Calculated properties

compound & symmetry & expt. & theory & remark & result \\
\hline
CsYIn$_2$Br$_6$ & #146 & - & GGA-PBEsol & - & harmonic mean of the directional hole effective masses 0.848 m0; Hill shear modulus 1.95 GPa; Hill Young's modulus E$_H$ 5.57 GPa; C$_{11}$ 17.67 GPa; C$_{12}$ 15.95 GPa; C$_{13}$ 10.35 GPa \\
CaAg$_2$TiS$_4$ & #82 & - & GGA-PBEsol & - & harmonic mean of the directional hole effective masses 1.180 m0; Hill shear modulus 5.50 GPa; Hill Young's modulus E$_H$ 16.00 GPa; C$_{11}$ 66.60 GPa; C$_{12}$ 51.91 GPa \\
Ra$_3$SrO$_4$ & #65 & - & r²SCAN & - & harmonic mean of the directional hole effective masses 0.892 m0 \\
AgInS$_2$O$_8$ & #12 & - & GGA-PBEsol & doubtful & harmonic mean of the directional hole effective masses 3.909 m0 \\
InAl$_4$As$_3$P$_2$ & #44 & - & r²SCAN & - & harmonic mean of the directional hole effective masses 0.320 m0; Hill shear modulus 43.41 GPa; Hill Young's modulus E$_H$ 109.9 GPa; Poisson's ratio (Hill) 0.265; Vickers hardness (empirical model) 6.555 GPa \\
CaCdSe$_2$ & #166 & - & EV93 & doubtful & harmonic mean of the directional hole effective masses 0.499 m0 \\
MgCd2Cl6 & C2/m & - & r2SCAN+D3(BJ) & - & harmonic mean of the directional hole effective masses 1.696 m0 \\
Ca$_5$Bi$_2$O$_2$ & #123 & - & r²SCAN & - & harmonic mean of the directional hole effective masses 0.222 m0; Γ-point frequency of the computational cell's topmost phonon branch 435.5 cm⁻¹ \\
CaMg$_2$CdO$_4$ & #65 & - & r2SCAN+D3(BJ)-ATM & doubtful & harmonic mean of the directional hole effective masses 0.934 m0 \\
Ca$_2$OTe & #129 & - & LDA & - & harmonic mean of the directional hole effective masses 0.665 m0; Hill shear modulus 21.85 GPa; Hill Young's modulus E$_H$ 58.72 GPa; C$_{11}$ 94.87 GPa; C$_{12}$ 89.14 GPa \\
GaSBr & Pmn21 & - & r2SCAN+D3(BJ) & doubtful & harmonic mean of the directional hole effective masses 1.218 m0 \\
AgTlGeBr$_6$ & #149 & - & TASK & - & harmonic mean of the directional hole effective masses 1.411 m0 \\
ZrSb2O6F2 & P-3m1 & - & r2SCAN+D3(BJ) & doubtful & harmonic mean of the directional hole effective masses 2.785 m0 \\
Cd$_3$HgZnSTe$_4$ & #8 & - & r²SCAN & - & harmonic mean of the directional hole effective masses 0.173 m0; Γ-point frequency of the computational cell's topmost phonon branch 285.9 cm⁻¹; formation energy referenced to the Cm phases of Cd$_4$ZnSTe$_4$ and Hg$_4$ZnSTe$_4$ 13.62 meV atom⁻¹ \\
Rb2ZnO2 & I4/mmm & - & EV93 & - & harmonic mean of the directional hole effective masses 2.560 m0 \\
Cu$_2$Sc$_2$SO$_3$ & #8 & - & r²SCAN & - & harmonic mean of the directional hole effective masses 0.947 m0 \\
CaPdBi$_2$O$_6$ & #146 & - & GGA-PBEsol & doubtful: two programs disagree under PBEsol & harmonic mean of the directional hole effective masses 1.565 m0 \\
Pb$_4$CdS$_5$ & #87 & - & TM & - & harmonic mean of the directional hole effective masses 0.356 m0 \\
MgZnGe$_2$As$_4$ & #7 & - & HISS & - & harmonic mean of the directional hole effective masses 0.223 m0; formation energy referenced to the Pna21 phases of ZnGeAs$_2$ and MgGeAs$_2$ 8.202 meV atom⁻¹ \\
Ba$_2$AlNbO$_6$ & #225 & - & GGA-PBEsol & doubtful & harmonic mean of the directional hole effective masses 1.197 m0 \\
LiYF4 & P4/mmm & - & TASK & - & harmonic mean of the directional hole effective masses 2.431 m0 \\
BaCu$_2$Te$_2$ & #139 & - & r²SCAN & - & harmonic mean of the directional hole effective masses 0.314 m0 \\
RbLaIn$_2$I$_6$ & #146 & - & GGA-PBEsol & - & harmonic mean of the directional hole effective masses 0.658 m0; Hill shear modulus 2.02 GPa; Hill Young's modulus E$_H$ 5.71 GPa; C$_{11}$ 15.00 GPa; C$_{12}$ 12.56 GPa; C$_{13}$ 8.55 GPa \\
NaPbSeCl & #160 & - & LDA & - & harmonic mean of the directional hole effective masses 0.750 m0 \\
Hf$_2$TiSeS$_5$ & #1 & - & r2SCAN+D3(BJ) & - & harmonic mean of the directional hole effective masses 0.654 m0; Γ-point frequency of the computational cell's topmost phonon branch 335.1 cm⁻¹; formation energy referenced to the R$\bar{3}$ phases of Hf$_2$TiSe$_6$ and Hf$_2$TiS$_6$ 0.789 meV atom⁻¹ \\
Tl$_2$ZrBr$_6$ & #148 & - & mTASK & - & harmonic mean of the directional hole effective masses 1.764 m0 \\
CuAu-ordered InCuS$_2$ & - & InCuS2 (roquesite, I-42d): hole mass = 1.3 m_e (Hall effect) & r2SCAN+D3(BJ) & - & harmonic mean of the directional hole effective masses 0.239 m0 \\
NaLi$_7$O$_4$ & #44 & - & r²SCAN & - & harmonic mean of the directional hole effective masses 1.784 m0; Γ-point frequency of the computational cell's topmost phonon branch 680.0 cm⁻¹ \\
BaSr$_2$Bi$_2$ & #164 & - & GGA-PBEsol & - & harmonic mean of the directional hole effective masses 0.149 m0; Hill shear modulus 12.73 GPa; Hill Young's modulus E$_H$ 32.84 GPa; C$_{11}$ 51.71 GPa; C$_{12}$ 20.79 GPa \\
Cd$_2$HfSnO$_6$ & #146 & - & r²SCAN & doubtful: two programs disagree under PBEsol & harmonic mean of the directional hole effective masses 2.506 m0 \\
ZnCd$_2$C$_3$N$_6$ & #12 & - & r2SCAN+D3(BJ)-ATM & doubtful & harmonic mean of the directional hole effective masses 0.848 m0 \\
Na$_2$YBiTe$_2$Se$_2$ & #10 & - & LDA & - & harmonic mean of the directional hole effective masses 0.596 m0 \\